Crystal	Symmetry	System	Functional	Remark	ΔE_sub [eV]
GaPtRh2Sc4	R-3m, rhombohedral	Zn at the Ga position, 1 in every 4 substituted	SG4	doubtful: it includes the strain energy of another functional's geometry	0.48
NbTi2ZrN4	P4mm, tetragonal	Hf at the Ti position (site 1 of 2), 1 in every 8 substituted	r²SCAN+rVV10	-	0.06
In2S2Te	I4_1md, tetragonal	Br at the S position, 1 in every 12 substituted	DFT (r2SCAN)	-	1.02
L12 PtNi3	Pm-3m	Li substituting for Ni, 1 in 24	DFT (r2SCAN)	-	-0.43